Simulation summary

## orthorhombic iridium silicide IrSi (space group No. 62), La diffusion by exchange with a vacancy, substitutional on the Si site, paired with a Si vacancy, b < a < c setting
optB86b-vdW on r2SCAN geometries results
remark: not checked against measurements; an upper bound; activation energies built on it missed their lab check
E_m along [010]: 2.27 eV
in-plane (001) migration barrier, upper bound: 3.11 eV
upper limit on the migration energy for diffusion in all three dimensions: 3.25 eV

## amorphous In-Ga-Zn oxide (In:Ga:Zn = 1:4:1), O atom (bonded to 1 In and 2 Ga; 2.95 Å from the defect) at an O vacancy (charge +2; the missing O was bonded to 3 Ga; nearest metals Ga at 2.4 Å, Ga at 2.7 Å, Ga at 2.9 Å, Ga at 3.3 Å and Ga at 3.5 Å)
LAK on r2SCAN geometries results
remark: such values missed their lab check; a learned potential made the glass
¹⁷O quadrupole coupling constant (C_Q): 4.80 MHz

## amorphous mixed oxide of indium, gallium and zinc in the atomic proportions 1:3:2, O atom (bonded to 2 In, 1 Ga and 1 Zn; 2.67 Å from the defect) at an O vacancy holding one H (charge -1; as H on metal; the missing O was bonded to 2 In, 1 Ga and 1 Zn; nearest metals Ga at 2.1 Å, In at 2.2 Å, Zn at 2.2 Å, In at 2.4 Å and Zn at 3.2 Å)
HSE06 on r2SCAN geometries results
remark: such values missed their lab check; a learned potential made the glass; it may ionize in a larger cell; metals trap two of the electrons, and in HSE06 such forms are almost never as stable as charge +1
¹⁷O quadrupole coupling constant (C_Q): 2.89 MHz

## amorphous In-Zn-O with In:Zn = 1:5, O atom (bonded to 4 Zn; 3.31 Å from the defect) at an O vacancy (charge 0; the missing O was bonded to 1 In and 3 Zn; nearest metals Zn at 1.5 Å, Zn at 2.0 Å, Zn at 2.4 Å, In at 2.5 Å and Zn at 3.1 Å)
LAK on r2SCAN geometries results
remark: such values missed their lab check; a learned potential made the glass
¹⁷O quadrupole coupling constant (C_Q): 2.56 MHz

## hexagonal hafnium boride HfB₂ (space group No. 191), Be diffusion by exchange with a vacancy, substitutional on the Hf site, paired with V_Hf
optB86b-vdW on r2SCAN geometries results
remark: the same calculation in r2SCAN missed its lab check; may not be converged with the cell's size
extrinsic diffusion activation energy (fixed vacancy concentration): 4.60 eV

## SiO2 on Si3N4, added Al atom (bonded to 3 N at 1.75 to 1.81 Å; 1.8 Å into the amorphous Si3N4 from the interface) at a Si dangling bond (backed by three N) with Al in place of the Si (charge 0; 1.8 Å into the amorphous Si3N4 from the interface) in a stack
hybrid DFT (HSE06) results
remark: one small model of the interface
ground-state intrinsic atomic orbital (IAO) charge on the aluminum atom: 1.26 e

## germanium (100) surface in the 2×1 reconstruction with one hydrogen atom at each end of every dimer, etch step (*Ge)2(*GeH)Ge(OH) + H2O(g) + NH3(g) → (*Ge)2Ge(OH)2 + *GeH2 + NH3(g) (H2O breaking the Ge-Ge dimer bond, with NH3 as the proton's relay), 1.28 nm² surface cell
HSE06-D3(BJ)//r2SCAN+rVV10 with a ωB97M-V cluster correction results
remark: not checked against measurements; other bonds change too
ΣE(isolated products) − ΣE(isolated reactants): -0.29 eV
ΔE_rxn from isolated reactants to adsorbed products (before desorption): -0.73 eV
desorption energy of the gas-phase product: 0.45 eV

## an O vacancy holding one H in amorphous InGaZnO4 of low density (5.24 g/cm³), mean over sites
r2SCAN + transition-state theory results
remark: a learned potential made the glass; not checked against measurements
log10(k/s⁻¹) of the lowest-barrier metal-to-metal H hop at 250 °C, q = +1: 0.9